When RuSi (F-43m) is calculated with DFT-LDA, the density is 6.031 g/cm3, the mean nearest-neighbour distance is 2.260 angstrom, the lattice constant a is 5.220 angstrom and the min. NN distance for Ru is 2.260 angstrom. In the lab, RuSi (cubic, T^4, P213) shows a density of 8.3 g/cm³.

We ran DFT (PBE) on orthorhombic Au3Bi (Pmmn) and found that its density is 15.49 g/cm3, its mean nearest-neighbour distance is 2.918 angstrom, its lattice constant a is 4.639 angstrom, its unit-cell parameter b is 5.951 angstrom, its c-axis length is 6.213 angstrom and its average Bi-site bond length (12 nearest neighbors) is 3.241 angstrom.

We ran DFT (PBEsol) on Fe3CoAu2 (P3m1) and found that its density is 12.72 g/cm3, its mean nearest-neighbour distance is 2.533 angstrom, its lattice constant a is 2.708 angstrom, its c-axis length is 12.76 angstrom and its average Au-site bond length (12 nearest neighbors) is 2.795 angstrom.

When trigonal Ti3ReS7Te (P3m1) is calculated with rVV10, the density is 4.717 g/cm3, the mean nearest-neighbour distance is 2.479 angstrom, the lattice constant a is 3.375 angstrom, the c-axis length is 24.33 angstrom and the average Ti-site bond length (6 nearest neighbors) is 2.464 angstrom.

We ran rev-vdW-DF2 on rhombohedral GaBNSb (R3m) and found that its density is 6.290 g/cm3, its mean nearest-neighbour distance is 2.033 angstrom, its lattice constant a is 2.814 angstrom, its c-axis length is 24.97 angstrom and its average N-site bond length (3 nearest neighbors) is 1.651 angstrom.

When cubic Li4CoF7 (F-43m) ((001)-plane biaxial strain: +0.75%) is calculated with DFT (PBE), the density is 2.482 g/cm3.

When Li3TaNb2O9 (Cmmm) is calculated with DFT (PBEsol), the density is 4.847 g/cm3, the mean nearest-neighbour distance is 2.013 angstrom, the lattice constant a is 5.518 angstrom, the unit-cell parameter b is 16.84 angstrom, the c-axis length is 3.919 angstrom and the average Li-site bond length (12 nearest neighbors) is 2.763 angstrom.

When orthorhombic La2PdPtSi4 (Amm2) is calculated with DFT (PBEsol), the density is 7.378 g/cm3, the mean nearest-neighbour distance is 2.608 angstrom, the lattice constant a is 6.534 angstrom, the unit-cell parameter b is 4.094 angstrom, the c-axis length is 11.64 angstrom and the average Pt-site bond length (6 nearest neighbors) is 2.498 angstrom.